r²SCAN gives Al,Nb-codoped polar orthorhombic HfO2 (Pca2₁) with 6.25% Al and 6.25% Nb on the cation sites ((001)-oriented film, ε = -2% (biaxial), one Hf28Al2Nb2O64 special quasirandom structure, monodomain, x1 along the long cell axis, x3 along P referenced to fluorite) (remark: not checked against measurements) an e33 of -0.66 C/m2, an e31 of -1.51 C/m2, an e32 of -1.57 C/m2, an e15 of -0.23 C/m2 and an e24 of 0.68 C/m2. r2SCAN+rVV10 predicts that a free-standing (011) slab of polar orthorhombic (Pca21) HfO2 with 12 cation layers (polar axis ∥ c, adsorbate-free) (remark: not checked against measurements; it may have no barrier to the lower form; only metastable) has a layer-resolved ECoN, cation layer 7 from the positive (P+) polar surface of 6.5, a layer-resolved ECoN, cation layer 8 from the positive (P+) polar surface of 6.6, a layer-resolved ECoN, cation layer 9 from the positive (P+) polar surface of 6.4, a layer-resolved ECoN, cation layer 10 from the positive (P+) polar surface of 6.6, a layer-resolved ECoN, cation layer 11 from the positive (P+) polar surface of 6.3 and a layer-resolved ECoN, cation layer 12 from the positive (P+) polar surface of 5.3. transition-state theory on rev-vdW-DF2//r2SCAN+rVV10 predicts that butylamine adsorbed on amorphous Si3N4 surface with 4.3 NH2 nm⁻² and 4.3 NH nm⁻² (cell footprint 1.16 nm²) (remark: not checked against measurements; one patch of a glass that a learned potential made; the slab has a lower form) has an activation energy for molecular desorption from the Arrhenius equation at 250 °C of 0.68 eV, a log10 of the molecular desorption rate constant in s⁻¹ at 150 °C of 10.4, a log10 of the molecular desorption rate constant in s⁻¹ at 250 °C of 11.9 and a log10 of the molecular desorption rate constant in s⁻¹ at 350 °C of 12.9. r2SCAN+rVV10//rev-vdW-DF2 gives the reaction MoO2Cl2* + B* → MoO2Cl* + BCl* on Mo(110) (remark: this method puts whole depositions too far uphill) a reaction energy for separately adsorbed reactants and products of 0.45 eV. r2SCAN+rVV10 predicts that MgCp2 adsorbed on bare Ge(100), with buckled dimers (p(2×2)) (not dissociated, surface concentration 0.78E14 cm-2) (remark: partly dissociated, with a bond stretched by over 18%) has a closest bonding distance of adsorbate Mg to surface Ge of 2.57 angstrom, a closest bonding distance of adsorbate C to surface Ge of 2.13 angstrom, a maximum adsorption-induced Mg–C bond length change of 1.487 angstrom, a largest change in C–C bond distance upon adsorption of -0.045 angstrom and a maximum adsorption-induced C–H bond length change of 0.010 angstrom. r2SCAN with semicore states gives an O atom (bonded to 2 In and 2 Zn at 1.96 to 2.21 Å) in amorphous In-Ga-Zn oxide (In:Ga:Zn = 5:1:6) (defect-free, quenched sample 1) (remark: such values missed their lab check; a learned potential made the glass) a C_Q (e²qQ/h) of ¹⁷O of -1.84 MHz. r2SCAN+rVV10 predicts that one He atom in a-SiC:H (42 at.% H, Si40C44H60) (site of lowest insertion energy in one supercell, nearest atom of the unperturbed glass 2.89 Å from its center, tightest contact He–H 2.89 Å, thermal motion neglected) (remark: the glass is a bond-switching model) has a Bader atomic charge Q(He) of -0.01 e, a maximum displacement magnitude among the glass matrix atoms of 0.01 angstrom and an energy cost of deforming the glass of 0.00 eV. r²SCAN gives a free-standing 0.72 nm thick (110) film of Al3Sc (Pm-3m) (5 atomic layers, both faces Al-terminated) (remark: not checked against measurements) an energy per atom relative to the bulk crystal at 0 K (excess atoms referenced to Al metal) of 0.412 eV/atom and a nominal-area surface energy γ (0 K, excess atoms at the chemical potential of bulk Al metal) of 1.40 J m-2. r2SCAN+rVV10 predicts that trichloro(cyclopentadienyl)hafnium adsorbed on a full inhibitor layer of aniline (bound by aniline → C6H6N* + ½ H2; 2.0 per nm²) on bare (110) face of tungsten (cell footprint 1.48 nm²) (remark: the adsorbed precursor has a lower state, perhaps behind a barrier) has a d_min(Cl_molecule–W_surface) of 2.51 angstrom, a d_min(Hf_molecule–W_surface) of 2.95 angstrom, a z-position of the precursor Hf relative to the top heavy atom of the undisturbed layer of 0.1 angstrom and a net Bader charge of the adsorbed molecule of -0.70 e. HSE predicts that W substituting for Ga in Al7GaN8 (Cm) (ordered phase of the alloy) (remark: a charge may not be stable) has a lowest stable charge state of -2 e. HSE predicts that S substituting for Te in alpha-GeTe (μi = μi(pure element) for every species) (remark: not checked against measurements) has a defect formation energy at mid-gap of -0.07 eV, a favoured charge state with the Fermi energy at the middle of the band gap of 0.00 e and a formation energy in the 0 charge state with the Fermi level at the valence band maximum of -0.07 eV. r²SCAN gives an O atom (bonded to 1 In, 1 Ga and 1 Zn at 1.85 to 2.03 Å) in InGaZnO4 (amorphous, quench rate = 270 K/ps) (melt-quench model no. 1, without defects) (remark: such values missed their lab check; a learned potential made the glass) a C_Q (e²qQ/h) of ¹⁷O of 4.25 MHz and an EFG asymmetry parameter η of 0.37.